Computed values

HSE06 predicts that lithium perrhenate (LiReO4) in P63mc has a calculated energy band gap of 5.98 eV.

r2SCAN predicts that KNdTc2O6 in R32 (remark: 4f levels left out) has a calculated energy band gap of 1.45 eV.

r2SCAN+U predicts that Mn2HfV2O6 in Pnma has a calculated energy band gap of 2.10 eV.

HSE06 with spin-orbit coupling gives Bi8Te3 in R-3m a calculated energy band gap of 0.00 eV.